DFT results

HSE06 ΔSCF on r²SCAN+rVV10 geometries run on bare Si(100) in the p(2×2) buckled-dimer reconstruction, surface Si atom (bonded to 3 Si, and to Ga of the adsorbate; 0.2 Å below the adsorbate-free surface's top heavy atom) beside reacted GaEt3 (split into C4H10Ga (on Si) and C2H5 (on Si)), adsorbate coverage of 0.85 per nm² (remark: its lab check passed, but had no case like this; other products may be lower) finished: EB(Si 2p3/2) (adsorbate-free surface E_vac = 0, calibrated to one experimental line) = 103.97 eV, Si 2p3/2 core-level shift with respect to the substrate line = -0.32 eV